Calculated properties

Within GGA-PBE, Hf₃Nb₃Al₂C₄ (space group P3̄m1, trigonal) ([0001] axis strained uniaxially by -1.5%) is found to have a mean transverse strain of 0.348 %. Within GGA-PBEsol, HfN (space group P6₃/mmc, hexagonal) ([0001] axis strained uniaxially by +1.2%) is found to have a mean transverse strain of -0.231 %. VTaC₂ (space group R3̄m, rhombohedral) ([0001] axis strained uniaxially by +1.5%) was studied in GGA-PBE, where its mean transverse strain equals -0.336 %. Within GGA-PBEsol, NaMnSb (space group P4/nmm, tetragonal) ([110] axis strained uniaxially by -2%) is found to have a mean transverse strain of 0.540 %.